We ran rev-vdW-DF2 on the band of the Zr-O stretch of O bonded to Hf and Zr (mixed with the antisymmetric Zr-O stretch of O bonded to Hf and three Zr; one mode per cell) at the reacting site after the step O-HfCl3* + H2O → O-HfCl2(OH)* + HCl (earlier: HfCl4 binds at O-H and loses Cl as HCl) on hydroxylated monoclinic ZrO2(-111), with 4.5 bridging OH per nm² (1.3 nm² cell) (remark: such values missed their lab check in r2SCAN+rVV10; the product may have lower forms; less sure, as it couples to atoms that were held) and found that its harmonic vibrational frequency is 591 1/cm.

We ran HSE06 + one-dimensional multiphonon theory on Ti on Al's site next to interstitial H in wurtzite AlN (P63mc) (net spin 1 μB at charge +1 and 0 μB at charge 0, in a metastable form at charge +1) (remark: one charge is never the lowest (negative U); such values missed their lab check badly, and real capture can be far faster) and found that its direct nonradiative multiphonon hole capture cross section at T = 300 K, initial charge state 0 is 4.3e-16 cm², its direct nonradiative multiphonon hole capture cross section at T = 150 K, initial charge state 0 is 5.8e-16 cm², its direct nonradiative multiphonon hole capture cross section at T = 450 K, initial charge state 0 is 3.7e-16 cm², its hole capture coefficient C<sub>p</sub> at 300 K by direct multiphonon capture, initial charge state 0 is 4e-09 cm³/s and its E<sub>a</sub>(σ<sub>p</sub>) near 300 K, q = 0 before capture is -0.01 eV.

We ran r²SCAN on HSE06 geometries on the Se<sub>Si</sub>–S<sub>Si</sub> pair in Si (charge +1, spin 1/2, about C3v symmetry, nucleus: Si with 4 Si at 2.35 to 2.36 Å, 4.62 Å from the atom with the most spin, mean of 3 alike) (remark: probably depends on the cell's size; sensitive to the k-mesh; the isotropic part lacks core polarization) and found that its ²⁹Si a<sub>iso</sub> is -12.9 MHz and its anisotropic part b of the silicon-29 hyperfine interaction (where A∥ = a + 2b) is -0.46 MHz.

We ran r²SCAN+rVV10 on an adsorbed zinc cluster of 5 atoms on clean InP(110) (lowest-energy flat-lying configuration) (remark: the flat form isn't level) and found that its shortest Zn-Zn distance in the cluster is 2.34 angstrom, its shortest distance to a surface P atom is 2.29 angstrom, its overall charge state of the cluster from Bader charge analysis is 0.86 e, its sum of the Hirshfeld spin moments of the cluster atoms is 0.0 Bohr magnetons and its energy to detach the cluster from the support with its shape held frozen (positive if bound) is 5.28 eV.

We ran transition-state theory on PBEsol on a single Pt adatom at a B step (with a triangular microfacet) of Ti(0001) (remark: the same calculation in r2SCAN+rVV10 missed its lab check on barriers; only a scale, as the barrier is under 3 kT) and found that its jump rate per path parallel to the step at its foot, 25 °C is 2.5e+11 s⁻¹, its jump rate per path parallel to the step at its foot, 100 °C is 3.6e+11 s⁻¹, its jump rate per path parallel to the step at its foot, 250 °C is 5.5e+11 s⁻¹ and its jump rate per path parallel to the step at its foot, 400 °C is 6.9e+11 s⁻¹.

We ran RPBE ΔSCF on r²SCAN+rVV10 geometries on a surface Ti atom (bonded to 8 Si, and to Cl of the adsorbate; level with the adsorbate-free surface's top heavy atom; one of 2 alike) beside reacted SiMe2Cl2 (split into C2H6ClSi (on Si and Ti) and Cl (on Ti)) on TiSi<sub>2</sub>(001) (Strukturbericht C54, clean surface) (0.64 nm⁻² coverage) (remark: its lab check passed, but had no case like this; the thin slab distorts; the surface is metastable, as it has a lower form; its calibration, in a metal, may not carry over; other products may be lower) and found that its binding energy of the Ti 2p3/2 photoemission line (zero at the Fermi level, calibrated using one measured line) is 453.97 eV.

We ran rev-vdW-DF2 on the reaction H2O2* → OOH* + H* on Rh(111) precovered with 2.5 Me-amd per nm² (1.57 nm² cell, Me-amd: N,N'-dimethylacetamidinate) (remark: a reactant or product has no intact minimum) and found that its length of the breaking O-H bond in the transition state is 1.51 angstrom, its magnitude of the TS imaginary frequency with the slab atoms held fixed is 440 1/cm, its net Bader charge of the adsorbate at the transition state is -0.39 e and its ZPE(TS) − ZPE(reactant state) is -0.19 eV.

When the ligand transfer F* + SiCl2(CH3)2 → Cl* + SiFCl(CH3)2, which hands Cl to a top Pb atom (originally bonded to 7 F) on (111) face of β-PbF<sub>2</sub> (periodic surface cell, 1.35 nm² in area) is calculated with HSE06-D3(BJ)//r²SCAN+rVV10 (remark: not checked against measurements; may include a rearrangement of the surface), the reaction energy at infinite separation of both reactants and products is -0.63 eV.

When interstitial O near the interface of monoclinic HfO2(001) on amorphous SiO2 (2.1 Å into the monoclinic HfO2 from interface 1, bonded to 1 O at charge +2, bonded to 1 Hf + 2 Si at charge -2) is calculated with HISS (remark: one site in one model; includes a wider rearrangement of the stack; the defect moves or rebonds away from this site; not converged with the cell's size; the same calculation in HSE06 missed its lab check), the defect level (0/-2) measured from the valence band edge of monoclinic HfO<sub>2</sub> is 2.85 eV.

We ran DD-r²SCAN on C on Al's site next to Cl on O's site in α-Al2O3 (R-3c) (in its lowest form at each charge) (remark: not checked against measurements) and found that its relaxation volume ΔV<sub>rel</sub> of the +2 charge state, Fermi energy at the valence band edge is 14.2 Å3, its trace of the relaxation volume tensor for q = +2, E<sub>F</sub> at the CBM is 30.3 Å3, its dΔE_f/dε for (001) in-plane biaxial strain (positive in tension), q = +2, ε<sub>F</sub> = 0 at the VBM is 9 meV/%, its minimum ∂E<sub>form</sub>/∂ε over orientations, uniaxial tension along [100] with lateral relaxation, charge state +2, Fermi level at E<sub>v</sub> is -36 meV/% and its formation energy change per unit tensile strain under [100] uniaxial stress, highest value over orientations, q = +2, E<sub>F</sub> at the valence band maximum is 73 meV/%.

When the conversion of adsorbed CCHCH<sub>2</sub>CHCCHCH<sub>2</sub>CO and adsorbed oxygen into adsorbed CCHCH<sub>2</sub>CHCCHCHCO and adsorbed OH on Pt(111) is calculated with optB88-vdW//rev-vdW-DF2 (remark: the same calculation in rev-vdW-DF2 missed its lab check), the transition-state energy relative to the separately adsorbed reactants is 1.22 eV.

When a Ga atom (bonded to 4 O; 2.83 Å from the defect) at interstitial H (charge -1; as a hydroxyl; nearest metals Ga at 2.3 Å, Ga at 2.6 Å, In at 2.7 Å, Ga at 2.8 Å and Ga at 3.1 Å) in amorphous indium-gallium oxide (1:5 In:Ga) is calculated with DFT (r2SCAN) (remark: such values missed their lab check; a learned potential made the glass; metals trap two of the electrons, and in HSE06 such forms are almost never as stable as charge +1), the ⁷¹Ga quadrupolar coupling constant C_Q is 7.3 MHz and the electric field gradient asymmetry parameter is 0.86.

When an O atom (in a molecule with no bond to the surface; bonded to C and Pd; one of 4 alike) of intact adsorbed Pd(acac)2 on α-cristobalite SiO<sub>2</sub> (101) with silanol number α<sub>OH</sub> = 4.9 nm⁻² (single silanols) (0.61 nm⁻² coverage) is calculated with HSE06 ΔSCF on r²SCAN+rVV10 geometries (remark: not checked against measurements), the core-level O 1s binding-energy shift (relative to O bonded to C and Pd in gaseous Pd(acac)2) is 0.76 eV.

When the aqueous cleavage of the Ga-O bond of Ga(OH)2(H2O)-OZn(OH)(H2O)2 (a cluster model of an oxide of In, Ga, Zn or Sn, such as IGZO or ITO) by acid hydrolysis with H3O⁺ (3 further explicit waters, etchant at 1 mol/L, hydrolysis) is calculated with PBE0-D3(BJ)/SMD//B3LYP-D4 (remark: this method missed its lab check; the change with temperature is unreliable; the metal has fewer neighbors than in many solids, so may react far more easily than its film; the metal may hold too few waters; ωB97M-V's barriers on metals are below measured ones; forms with a further bridge, which can be much lower, were left out), the log10(k<sub>Eyring</sub>/s⁻¹) per bond at 80 °C with 1 mol/L etchant is 2.4 and the log10(k<sub>Eyring</sub>/s⁻¹) per bond at 160 °C with 1 mol/L etchant is 4.3.

We ran LAK on r²SCAN geometries on InGaZnO4 (R3m) with Si on 4% of the Zn sites (4.9×10²⁰ cm⁻³) (crystal with Ga and Zn in separate layers, periodic array of neutral dopants, at the undoped r2SCAN lattice, site symmetry m, no spin-orbit coupling) (remark: not checked against measurements) and found that its free-electron density normalized to the dopant density (n/N<sub>dop</sub>) is 2.

When S trapped at a vacancy of Ir in IrO<sub>2</sub> (P4<sub>2</sub>/mnm) (S in 3-fold O coordination) is calculated with DFT (r2SCAN) (remark: not checked against measurements), the binding energy E<sub>b</sub> between the vacancy and the S interstitial (zero-point vibrations omitted, positive if binding is favourable) is 5.26 eV and the ZPE-corrected binding energy of interstitial sulfur to the vacancy (positive for attraction) is 5.28 eV.

When cyclo[C(CF<sub>3</sub>)CHC(CF<sub>3</sub>)OSiHO]* + * → cyclo[C(CF<sub>3</sub>)CHC(CF<sub>3</sub>)OSiO]* + H* over Ir(111) is calculated with optB88-vdW//rev-vdW-DF2 (remark: the same calculation in rev-vdW-DF2 missed its lab check; the saddle is mainly another motion than the bond's breaking), the forward activation barrier from the adsorbed reactant is 0.75 eV.

When Be on Si's site next to Ti on Si's site in 4H-SiC (P63mc) (4H polytype, charge 0, spin 1, on the hexagonal site of Si and the quasi-cubic site of Si, about Cs symmetry, nucleus: Ti with 4 C at 1.99 to 2.06 Å, part of the defect, 4.33 Å from the atom with the most spin) is calculated with PBEsol on HSE06 geometries (remark: transition-metal guests' couplings missed their lab check; much of the isotropic part may be the PAW potential's error; the orbital term is left out, and may be large), the isotropic HFCC of titanium-47 is -1.14 MHz.

When a Zn atom (bonded to 2 O at 1.96 to 2.09 Å and 1 Ga at 2.38 Å; 1.7 Å from the defect's centre; 0.1 Å into the amorphous Al2O3 from the interface) at an O vacancy (charge 0; 1.0 Å into the amorphous InGaZn4O7 from the interface) in a stack of a-Al<sub>2</sub>O<sub>3</sub> on a-InGaZn<sub>4</sub>O<sub>7</sub> is calculated with r²SCAN ΔSCF on HSE06 geometries (remark: atoms' shifts narrowly missed their lab check; one small model of the interface; includes a wider rearrangement of the stack; atoms move off their sites; includes this model's interface dipole), the Zn 2p core-electron binding energy shift (ΔCEBE), zeroed at the interior average of the amorphous InGaZn<sub>4</sub>O<sub>7</sub> film without the defect is 0.50 eV.

We ran r²SCAN+rVV10 on r²SCAN geometries on amorphous Na<sub>2</sub>Si<sub>2</sub>O<sub>5</sub> with one added Rh atom (defect charge -1, E<sub>F</sub> at mid-gap, mean over cells (lowest-energy site in each)) (remark: not checked against measurements; a learned potential made the glass) and found that its E<sub>sol</sub> vs. bulk Rh is 3.92 eV and its solution energy (atomic Rh reference) is -1.87 eV.

We ran HSE06 + one-dimensional multiphonon theory on the point defect Cu<sub>Y</sub> in C-type Y<sub>2</sub>O<sub>3</sub> (Y site, CN = 6 (O), d<sub>avg</sub> = 2.28 Å, M = 1 μB (q = -1), 0 μB (q = -2)) (remark: it has rearranged away from the named sites; the host also self-traps holes; other routes probably dominate; depends on where the coupling is taken; such values missed their lab check badly, and real capture can be far faster) and found that its direct nonradiative multiphonon hole capture cross section at T = 300 K, initial charge state -2 is 7.8e-21 cm², its direct nonradiative multiphonon hole capture cross section at T = 150 K, initial charge state -2 is 2.7e-22 cm², its direct nonradiative multiphonon hole capture cross section at T = 450 K, initial charge state -2 is 1.7e-19 cm², its hole capture coefficient C<sub>p</sub> at 300 K by direct multiphonon capture, initial charge state -2 is 5.4e-14 cm³/s and its E<sub>a</sub>(σ<sub>p</sub>) near 300 K, q = -2 before capture is 0.18 eV.

When polar Pca2₁ ZrO<sub>2</sub> with cation-site fractions of 3.12% La and 3.12% V (zero stress, single Zr<sub>30</sub>LaVO<sub>64</sub> SQS, lowest-energy unconstrained switching path found, 32 f.u. reversed) is calculated with DFT (PBEsol) (remark: not checked against measurements), the ΔE<sub>sw</sub> (switching barrier) is 13.2 meV per formula unit.

When In on Ga's site in luzonite Ga3AlAs4 (P-43m) (an ordered alloy) is calculated with DD-RSH-CAM, the d<sub>min</sub>(In–As), q = 0 is 2.58 angstrom and the off-center displacement of In (charge state 0) is 0.00 angstrom.

When the In<sub>Hf</sub>–F<sub>O</sub> pair in monoclinic HfO<sub>2</sub> (O site, CN = 3 (Hf), d<sub>avg</sub> = 2.08 Å, M = 1 μB (q = +1), 0 μB (q = 0)) is calculated with DD-r²SCAN, the ΔQ (+1/0) is 3.29 amu^½ Å and the largest shift in atomic position between the relaxed +1 and 0 charge states is 0.17 angstrom.